Calculated properties

the product complex of the gas-phase ligand exchange GaF3 + SiCl4 → GaClF2 + SiCl3F (singlet) was studied in ωB97M-V//ωB97X-D3(BJ) (remark: not checked against measurements), where its H_rel (298 K, separated reactants as zero) equals -123.4 kJ mol⁻¹.
the precursor complex in the gas-phase ligand metathesis of NiCl2 with Al(C2H5)3 giving Ni(C2H5)Cl and Al(C2H5)2Cl (spin multiplicity 3) was studied in r²SCAN-D4//ωB97X-D3(BJ) (remark: not checked against measurements), where its H_rel (298 K, separated reactants as zero) equals -41.7 kJ mol⁻¹.
Within r²SCAN-D4//ωB97X-D3(BJ), the reactant complex (RC) of the protolysis SiF3OH(g) + H2O(g) → SiF2(OH)2(g) + HF(g) (calculated as a singlet) (remark: not checked against measurements) is found to have a H_rel (298 K, separated reactants as zero) of -30.7 kJ mol⁻¹.
Within PW6B95-D3(BJ)//ωB97X-D3(BJ), the prereactive complex in the gas-phase abstraction reaction of O atoms with Nb(CH3)3Cl2 forming Nb(CH2)(CH3)2Cl2 and OH (spin multiplicity 3) (remark: not checked against measurements) is found to have a H_rel (298 K, separated reactants as zero) of -295.5 kJ mol⁻¹.